Relaxed structures from a DFT study of Mg on Al's site at the Al core of the 30° Shockley partial in AlSb (F-43m)

They can include metastable forms and reference structures, such as a clean host or a free molecule. Learned potentials proposed many of the starting structures, and made any amorphous part.

The defect in the dipole's cell (Al287MgSb288, charge +1, net moment 0.9 μB), relaxed in r2SCAN:
576
Lattice="23.3494 -21.4254 1.0394 22.1577 21.4254 -0.9375 0 0 17.4789" pbc="T T T"
Sb 13.611 10.252 -0.407
Al 16.156 11.125 -0.266
Al 31.293 11.14 -0.326
Sb 18.731 6.683 -0.215
Sb 26.309 6.668 -0.175
Al 21.259 7.564 -0.177
Al 28.822 7.558 -0.228
Sb 21.229 10.239 -0.196
Sb 28.789 10.228 -0.24
Al 23.754 11.123 -0.188
Sb 16.185 13.804 -0.244
Sb 23.756 13.799 -0.154
Al 18.72 14.699 -0.167
Al 26.273 14.688 -0.184
Sb 23.87 3.105 -0.087
Al 18.802 4.011 -0.138
Al 26.382 3.997 -0.108
Sb 18.82 17.379 -0.057
Sb 26.301 17.364 -0.102
Al 24.002 0.433 0.048
Al 16.575 0.459 0.049
Al 21.347 18.283 -0.038
Sb 14.119 -0.487 0.136
Al 14.142 -3.168 0.299
Al 29.25 -3.127 0.266
Sb 34.475 -3.911 0.402
Al 11.684 -6.866 0.5
Al 34.448 -6.615 0.511
Sb 11.713 -4.237 0.506
Sb 9.136 -7.631 0.641
Al 6.645 -3.15 0.768
Al 37.055 -3.083 0.905
Sb 6.698 -0.458 0.929
Al 4.25 0.488 1.04
Sb 44.886 -0.457 1.156
Al 42.379 0.453 1.216
Sb 4.611 3.143 1.316
Sb 37.198 -0.408 1.358
Al 7.179 4.014 1.391
Sb 7.239 6.693 1.493
Al 37.575 4.102 1.633
Sb 37.62 6.759 1.668
Al 9.791 7.55 1.699
Sb 12.441 3.074 1.824
Sb 35.077 3.253 1.825
Al 32.583 7.625 1.82
Sb 32.567 10.283 1.837
Al 12.346 11.173 1.755
Sb 14.911 6.683 1.864
Sb 30.093 6.679 1.948
Sb 17.432 10.24 1.93
Sb 10.437 -0.669 1.995
Al 14.968 4.006 1.951
Al 30.154 4.005 2.024
Sb 22.527 6.671 2.017
Al 17.449 7.563 1.958
Al 25.047 7.556 2.011
Sb 25.014 10.229 1.993
Al 19.963 11.128 1.986
Al 27.53 11.114 1.954
Sb 19.98 13.807 2.021
Sb 27.522 13.785 1.983
Al 22.507 14.697 2.041
Sb 32.747 -0.459 2.147
Sb 20.078 3.112 2.069
Sb 27.651 3.106 2.081
Al 22.6 3.998 2.087
Sb 22.574 17.375 2.14
Al 25.093 18.283 2.113
Sb 25.301 -0.46 2.23
Al 20.242 0.445 2.248
Al 27.81 0.434 2.2
Sb 17.733 -0.449 2.294
Al 12.822 0.449 2.253
Sb 20.401 -18.294 2.394
Al 22.922 -17.388 2.353
Sb 22.994 -14.712 2.441
Sb 22.922 -4.015 2.379
Al 17.876 -3.121 2.404
Al 25.443 -3.131 2.388
Al 17.976 -13.798 2.51
Al 25.523 -13.822 2.451
Sb 17.978 -11.129 2.536
Sb 25.547 -11.145 2.482
Al 28.081 -10.261 2.529
Al 20.495 -10.245 2.486
Sb 20.469 -7.572 2.468
Sb 28.072 -7.583 2.499
Al 22.99 -6.688 2.451
Sb 15.375 -4.03 2.499
Sb 30.564 -4.015 2.479
Al 33.096 -3.091 2.52
Al 15.42 -6.704 2.551
Al 30.607 -6.693 2.577
Al 10.401 -3.283 2.617
Al 35.067 0.708 2.627
Sb 33.167 -11.179 2.686
Al 12.934 -10.285 2.679
Sb 12.92 -7.624 2.711
Sb 35.717 -7.555 2.732
Al 7.874 -6.758 2.84
Sb 7.888 -4.093 2.901
Al 38.268 -6.704 2.965
Al 8.162 0.459 2.998
Sb 38.33 -4.022 3.08
Al 40.891 -3.147 3.161
Sb 3.077 -0.459 3.231
Al 0.582 0.461 3.291
Sb 41.151 -0.473 3.393
Al 38.654 0.403 3.495
Sb 8.502 3.084 3.559
Sb 38.806 3.104 3.755
Al 11.079 3.913 3.941
Sb 11.075 6.616 3.914
Al 36.365 7.621 3.871
Al 33.869 4.177 4.02
Sb 33.831 6.816 4.007
Al 13.61 7.553 4.026
Sb 13.611 10.248 3.966
Al 31.308 11.138 4.043
Al 28.833 7.567 4.138
Sb 28.797 10.239 4.129
Al 16.152 11.13 4.1
Sb 16.176 13.815 4.125
Sb 16.256 3.113 4.177
Sb 31.429 3.103 4.191
Al 18.792 3.996 4.235
Sb 18.727 6.669 4.155
Sb 26.32 6.671 4.194
Al 21.254 7.559 4.193
Sb 21.232 10.235 4.172
Al 23.756 11.124 4.181
Sb 23.77 13.802 4.214
Al 18.714 14.696 4.207
Al 26.29 14.696 4.184
Sb 23.877 3.109 4.282
Al 26.389 3.997 4.26
Sb 18.779 17.376 4.312
Sb 26.352 17.377 4.265
Al 21.314 18.279 4.331
Sb 21.542 -0.452 4.423
Sb 29.026 -0.465 4.426
Al 16.408 0.45 4.446
Al 24.048 0.439 4.409
Al 31.525 0.407 4.357
Sb 24.166 -18.288 4.534
Al 26.704 -17.383 4.548
Al 19.148 -17.394 4.594
Sb 26.782 -14.708 4.639
Al 21.735 -13.819 4.634
Sb 24.258 -7.579 4.643
Sb 19.145 -4.017 4.586
Sb 26.73 -4.024 4.589
Al 21.655 -3.124 4.553
Al 29.258 -3.13 4.631
Sb 13.879 -0.469 4.563
Sb 19.217 -14.716 4.677
Al 29.323 -13.823 4.707
Sb 21.752 -11.142 4.667
Sb 29.36 -11.141 4.727
Al 16.72 -10.251 4.733
Al 24.277 -10.255 4.663
Sb 16.697 -7.582 4.721
Al 19.208 -6.689 4.654
Al 26.788 -6.699 4.67
Al 14.098 -3.138 4.673
Sb 14.213 -11.152 4.833
Al 31.902 -10.254 4.846
Sb 31.917 -7.559 4.787
Sb 34.481 -3.91 4.774
Al 11.624 -6.694 4.878
Al 34.454 -6.618 4.884
Sb 11.59 -3.997 4.891
Sb 9.13 -7.619 5.012
Al 6.716 -3.155 5.133
Al 37.066 -3.111 5.25
Sb 6.974 -0.472 5.238
Al 35.115 0.712 5.25
Al 4.444 0.457 5.37
Sb 44.824 -0.462 5.556
Al 42.327 0.45 5.633
Sb 37.434 -0.48 5.707
Sb 4.64 3.128 5.675
Al 7.197 4.004 5.74
Sb 7.249 6.686 5.85
Al 37.609 4.087 5.955
Sb 37.632 6.747 6.03
Sb 35.123 3.228 6.147
Al 9.797 7.548 6.062
Al 12.345 11.172 6.126
Sb 12.399 3.047 6.216
Sb 14.898 6.662 6.239
Al 32.583 7.622 6.22
Sb 32.567 10.281 6.221
Al 14.945 3.98 6.33
Sb 30.091 6.681 6.318
Al 17.44 7.548 6.323
Sb 17.432 10.224 6.288
Al 27.528 11.11 6.323
Sb 20.082 3.114 6.438
Al 30.154 4.006 6.356
Sb 22.528 6.672 6.385
Al 25.048 7.556 6.376
Sb 25.011 10.228 6.363
Al 19.962 11.12 6.352
Sb 19.985 13.799 6.384
Sb 27.515 13.781 6.36
Al 22.511 14.694 6.404
Sb 32.97 -0.4 6.502
Sb 27.651 3.106 6.452
Al 22.602 4 6.454
Sb 22.582 17.372 6.487
Al 25.101 18.286 6.462
Sb 17.761 -0.454 6.595
Sb 25.288 -0.46 6.624
Al 20.261 0.446 6.58
Al 27.795 0.434 6.605
Al 22.911 -17.386 6.728
Sb 20.388 -18.296 6.767
Sb 22.989 -14.711 6.813
Al 25.517 -13.814 6.822
Sb 20.467 -7.572 6.843
Al 22.988 -6.689 6.822
Sb 15.378 -4.036 6.84
Sb 22.919 -4.016 6.75
Sb 30.589 -3.994 6.842
Al 17.877 -3.125 6.759
Al 25.438 -3.132 6.751
Al 12.666 0.43 6.805
Al 17.982 -13.798 6.875
Sb 17.98 -11.129 6.91
Sb 25.548 -11.137 6.852
Al 28.083 -10.253 6.901
Al 20.496 -10.245 6.857
Sb 28.082 -7.573 6.868
Al 15.425 -6.709 6.906
Al 30.619 -6.678 6.947
Al 33.126 -3.057 6.892
Al 12.933 -10.286 7.015
Sb 12.923 -7.627 7.006
Sb 33.168 -11.181 7.055
Sb 35.711 -7.556 7.108
Al 7.867 -6.766 7.219
Al 10.375 -3.278 7.194
Al 38.263 -6.71 7.347
Sb 7.866 -4.106 7.311
Sb 38.31 -4.026 7.441
Al 40.869 -3.144 7.544
Sb 3.126 -0.454 7.525
Al 0.628 0.46 7.613
Al 8.001 0.486 7.554
Sb 10.37 -0.661 7.809
Sb 41.067 -0.462 7.816
Al 38.568 0.478 7.942
Sb 8.463 3.113 7.95
Sb 38.792 3.151 8.134
Al 36.366 7.624 8.229
Al 11.056 3.926 8.323
Sb 11.064 6.623 8.287
Sb 13.611 10.244 8.334
Al 33.876 4.046 8.362
Sb 33.862 6.72 8.37
Al 13.603 7.553 8.396
Al 31.292 11.14 8.411
Sb 16.276 3.115 8.544
Sb 18.729 6.684 8.527
Al 28.821 7.556 8.507
Sb 21.228 10.239 8.545
Sb 28.788 10.227 8.499
Al 16.159 11.109 8.46
Sb 16.193 13.78 8.477
Sb 31.4 3.132 8.556
Al 18.8 4.012 8.602
Al 26.383 3.997 8.627
Sb 26.308 6.669 8.564
Al 21.257 7.565 8.563
Al 23.752 11.123 8.551
Sb 23.754 13.799 8.587
Al 18.722 14.692 8.568
Al 26.272 14.689 8.556
Sb 26.301 17.365 8.639
Al 31.651 0.475 8.665
Sb 23.87 3.105 8.652
Sb 18.814 17.371 8.66
Al 21.343 18.278 8.687
Sb 21.492 -0.452 8.801
Sb 29.133 -0.453 8.774
Al 24.004 0.434 8.785
Al 16.573 0.459 8.788
Sb 24.178 -18.289 8.893
Al 26.715 -17.387 8.903
Sb 26.723 -4.017 8.949
Al 21.645 -3.123 8.923
Sb 14.118 -0.487 8.876
Al 19.153 -17.391 8.973
Sb 19.216 -14.713 9.049
Sb 26.786 -14.712 8.999
Al 21.735 -13.818 9.007
Sb 21.755 -11.142 9.037
Al 24.279 -10.253 9.034
Sb 24.262 -7.577 9.011
Al 19.195 -6.686 9.025
Al 26.791 -6.694 9.036
Sb 19.131 -4.012 8.957
Al 14.141 -3.168 9.039
Al 29.248 -3.128 8.979
Al 29.328 -13.835 9.07
Sb 29.36 -11.151 9.094
Al 16.709 -10.251 9.102
Sb 16.68 -7.579 9.093
Sb 14.191 -11.133 9.199
Al 31.9 -10.26 9.216
Sb 31.911 -7.564 9.158
Al 11.683 -6.865 9.24
Sb 11.712 -4.236 9.247
Sb 34.459 -3.913 9.157
Al 34.446 -6.622 9.264
Sb 9.135 -7.631 9.38
Al 6.645 -3.15 9.509
Al 37.047 -3.133 9.638
Sb 6.697 -0.457 9.669
Al 4.248 0.486 9.781
Sb 44.9 -0.464 9.901
Al 42.4 0.444 9.976
Sb 37.27 -0.455 10.104
Sb 4.609 3.142 10.056
Al 7.178 4.011 10.13
Sb 7.237 6.689 10.232
Al 37.608 4.1 10.353
Sb 37.625 6.757 10.398
Al 9.79 7.546 10.438
Al 32.582 7.624 10.547
Al 12.342 11.172 10.494
Sb 12.44 3.074 10.564
Sb 35.098 3.268 10.59
Sb 14.91 6.684 10.606
Sb 32.567 10.282 10.573
Sb 10.436 -0.668 10.734
Al 14.968 4.007 10.692
Sb 30.092 6.683 10.685
Al 17.447 7.57 10.698
Al 25.045 7.558 10.748
Sb 17.427 10.246 10.671
Sb 25.011 10.231 10.733
Al 19.959 11.132 10.726
Al 27.528 11.115 10.691
Sb 27.52 13.786 10.723
Sb 20.076 3.115 10.809
Sb 27.649 3.105 10.816
Al 22.598 4 10.824
Al 30.148 4.01 10.751
Sb 22.525 6.673 10.757
Sb 19.975 13.81 10.764
Al 22.502 14.698 10.781
Al 27.816 0.433 10.932
Sb 22.563 17.375 10.875
Al 25.085 18.281 10.851
Sb 25.305 -0.46 10.965
Sb 32.777 -0.471 10.954
Sb 17.731 -0.448 11.033
Al 12.821 0.449 10.993
Al 20.239 0.447 10.986
Sb 20.407 -18.3 11.133
Al 22.926 -17.39 11.093
Sb 22.925 -4.014 11.115
Al 17.877 -3.121 11.144
Al 25.446 -3.131 11.121
Sb 22.993 -14.715 11.181
Al 17.981 -13.798 11.246
Al 25.521 -13.825 11.189
Sb 25.543 -11.148 11.221
Al 20.497 -10.245 11.224
Sb 20.47 -7.572 11.205
Sb 28.063 -7.589 11.237
Al 22.991 -6.688 11.188
Sb 15.377 -4.03 11.239
Sb 30.515 -4.022 11.197
Al 35.133 0.696 11.231
Sb 17.979 -11.129 11.274
Al 28.076 -10.266 11.267
Al 15.42 -6.704 11.29
Al 30.596 -6.702 11.316
Al 33.042 -3.14 11.274
Sb 33.164 -11.186 11.427
Al 12.934 -10.285 11.416
Al 10.4 -3.282 11.357
Sb 12.921 -7.623 11.45
Sb 35.718 -7.561 11.476
Al 7.872 -6.756 11.579
Sb 7.887 -4.092 11.642
Al 38.282 -6.717 11.677
Al 8.162 0.459 11.739
Sb 38.351 -4.074 11.756
Al 40.871 -3.176 11.876
Sb 3.08 -0.461 11.974
Al 0.585 0.456 12.038
Sb 41.151 -0.493 12.137
Al 38.679 0.443 12.25
Sb 8.502 3.084 12.299
Sb 38.83 3.135 12.487
Al 36.37 7.619 12.604
Al 11.079 3.913 12.681
Sb 11.075 6.616 12.654
Sb 33.829 6.829 12.74
Sb 13.611 10.252 12.706
Al 33.835 4.196 12.753
Al 13.609 7.557 12.766
Al 16.149 11.146 12.844
Al 31.307 11.14 12.778
Sb 16.256 3.114 12.917
Sb 31.405 3.12 12.932
Sb 18.724 6.676 12.897
Sb 26.317 6.672 12.931
Al 21.253 7.562 12.934
Al 28.828 7.57 12.874
Sb 21.228 10.239 12.913
Sb 28.795 10.241 12.867
Al 23.753 11.127 12.921
Sb 16.165 13.829 12.87
Al 18.704 14.704 12.949
Al 26.286 14.696 12.924
Sb 23.874 3.108 13.018
Al 18.791 4.001 12.975
Al 26.383 3.999 12.995
Sb 23.765 13.805 12.955
Sb 26.344 17.377 13.004
Al 24.041 0.438 13.141
Al 31.501 0.434 13.117
Sb 18.764 17.384 13.051
Al 21.299 18.276 13.069
Sb 21.537 -0.454 13.158
Sb 29.016 -0.469 13.164
Al 16.408 0.451 13.185
Sb 24.164 -18.292 13.275
Al 19.172 -17.38 13.333
Al 26.701 -17.389 13.288
Sb 19.148 -4.017 13.325
Sb 26.72 -4.025 13.33
Al 21.659 -3.125 13.292
Sb 13.879 -0.468 13.302
Sb 19.223 -14.705 13.417
Sb 26.776 -14.715 13.379
Al 21.741 -13.814 13.374
Al 29.315 -13.835 13.447
Sb 21.753 -11.138 13.407
Al 24.278 -10.254 13.403
Sb 24.256 -7.579 13.383
Al 19.209 -6.689 13.393
Al 26.786 -6.7 13.41
Al 14.099 -3.138 13.413
Al 29.247 -3.137 13.372
Sb 29.346 -11.157 13.466
Al 16.721 -10.251 13.471
Sb 16.697 -7.582 13.459
Sb 31.887 -7.594 13.525
Sb 34.357 -3.969 13.469
Sb 14.214 -11.153 13.569
Al 31.884 -10.277 13.586
Al 11.625 -6.693 13.617
Al 34.406 -6.638 13.612
Sb 11.591 -3.997 13.63
Sb 9.129 -7.617 13.749
Al 6.711 -3.155 13.873
Mg 36.987 -3.141 13.978
Sb 6.975 -0.473 13.979
Al 4.446 0.455 14.112
Al 35.078 0.742 14.191
Sb 44.818 -0.465 14.299
Sb 37.42 -0.411 14.432
Al 42.318 0.445 14.378
Sb 4.64 3.127 14.416
Al 7.197 4.004 14.481
Sb 7.25 6.685 14.59
Al 37.617 4.09 14.693
Sb 37.628 6.75 14.77
Al 9.797 7.55 14.802
Sb 35.097 3.289 14.888
Al 12.345 11.187 14.863
Sb 12.4 3.049 14.956
Sb 14.898 6.666 14.979
Al 32.576 7.632 14.957
Sb 17.425 10.238 15.035
Sb 32.565 10.289 14.956
Al 14.946 3.982 15.07
Al 30.135 4.018 15.104
Sb 22.528 6.672 15.124
Sb 30.085 6.69 15.056
Al 17.438 7.559 15.066
Al 25.048 7.556 15.115
Sb 25.011 10.228 15.102
Al 19.958 11.126 15.094
Al 27.528 11.111 15.063
Sb 19.979 13.805 15.125
Sb 27.515 13.781 15.099
Al 22.506 14.697 15.146
Sb 20.083 3.115 15.176
Sb 27.638 3.106 15.188
Al 22.603 3.999 15.193
Sb 22.57 17.375 15.23
Al 25.093 18.286 15.203
Sb 17.761 -0.454 15.334
Sb 32.911 -0.428 15.251
Al 20.262 0.446 15.318
Al 27.768 0.433 15.336
Sb 25.269 -0.464 15.357
Sb 20.388 -18.297 15.51
Al 22.911 -17.388 15.469
Sb 22.919 -4.017 15.493
Al 17.879 -3.126 15.498
Al 25.439 -3.134 15.497
Al 12.667 0.431 15.545
Sb 22.988 -14.712 15.553
Al 17.981 -13.796 15.615
Al 25.516 -13.816 15.563
Sb 17.978 -11.127 15.65
Sb 25.545 -11.14 15.592
Al 28.079 -10.257 15.641
Al 20.496 -10.245 15.598
Sb 20.467 -7.572 15.583
Sb 28.073 -7.578 15.61
Al 15.426 -6.709 15.645
Al 22.988 -6.691 15.563
Sb 15.379 -4.036 15.579
Sb 30.554 -4 15.598
Al 33.096 -3.104 15.608
Sb 12.924 -7.628 15.745
Al 30.61 -6.686 15.685
Sb 33.17 -11.18 15.793
Al 12.934 -10.288 15.753
Sb 35.714 -7.541 15.835
Al 10.374 -3.278 15.932
Al 7.867 -6.767 15.958
Sb 7.865 -4.106 16.049
Al 38.266 -6.668 16.101
Sb 38.357 -4.004 16.254
Al 40.873 -3.145 16.309
Sb 3.125 -0.454 16.266
Al 8.003 0.487 16.294
Al 0.626 0.46 16.351
Sb 10.371 -0.661 16.548
Sb 41.017 -0.45 16.546
Al 38.514 0.546 16.688
Sb 8.464 3.114 16.691
Sb 38.79 3.197 16.895
Sb 11.066 6.626 17.027
Al 36.363 7.623 16.974
Al 11.057 3.928 17.063
Al 33.847 4.074 17.125
Sb 33.851 6.741 17.107
Al 13.604 7.559 17.135
Sb 16.277 3.115 17.284
Sb 31.381 3.134 17.291
Al 31.588 0.472 17.404
Sb 21.49 -0.453 17.541
Sb 29.086 -0.457 17.503
Sb 24.177 -18.289 17.634
Al 26.714 -17.386 17.643
Al 19.156 -17.375 17.712
Sb 26.787 -14.711 17.739
Al 21.738 -13.813 17.746
Sb 19.13 -4.012 17.697
Sb 26.725 -4.019 17.702
Al 21.644 -3.124 17.664
Sb 19.219 -14.701 17.789
Al 29.329 -13.834 17.809
Sb 21.755 -11.138 17.778
Sb 29.361 -11.15 17.834
Al 16.708 -10.25 17.843
Al 24.28 -10.252 17.775
Sb 16.68 -7.578 17.833
Sb 24.262 -7.577 17.753
Al 19.195 -6.687 17.765
Al 26.79 -6.695 17.78
Sb 14.191 -11.133 17.94
Sb 31.913 -7.562 17.896
Al 31.901 -10.257 17.953
